{"compound": "Rh2CuNiAl2", "space_group": "Fmm2", "method": "SevenNet-l3i5 (machine-learned potential)", "atomic volume [Å³/atom]": 16}
{"compound": "Zr2PtGa2", "space_group": "P4/mbm", "system": "(100) slab, 16.2 Å slab", "method": "HISS", "N(E) within ~0.2 eV of EF [states/eV per atom]": 0.354}
{"compound": "GaTeSiAs", "space_group": "P3m1", "system": "sheet, 3 layers", "method": "HSE06+D3", "energy of cleavage [J/m²]": 0.2}
{"compound": "Sn4PtS9Se", "space_group": "Cm", "system": "sheet, 2L", "method": "TASK", "calculated VBM–CBM gap [eV]": 2.1}
{"compound": "titanium trialuminide", "space_group": "I4/mmm", "method": "vdW-DF2", "N(E) within ~0.4 eV of EF [states/eV per atom]": 0.409}
{"compound": "disodium hexatitanate", "space_group": "C2/m", "system": "neutral Ti-on-Na antisite defect, supercell of 42 atoms", "method": "DFT (r2SCAN)", "largest atomic spin magnetic moment [μB]": 1.290}
{"compound": "Al5P4Sb", "space_group": "Cm", "system": "neutral P interstitial, 30-atom cell, from the pure elements", "method": "DFT (PBEsol)", "remark": "doubtful: it relaxed to a cell whose proportions differ from the given one's by over 8%", "energy of formation [eV]": 2.2}
{"compound": "Ti3W2Zn", "system": "(110) film, thickness ≈ 9 Å", "method": "PBEsol+DMFT", "highest long-lived on-site d-electron moment in the paramagnetic (PM) phase [μB]": 0.281, "largest instantaneous d-shell magnetic moment [μB]": 1.683, "mass enhancement m*/m": 1.121}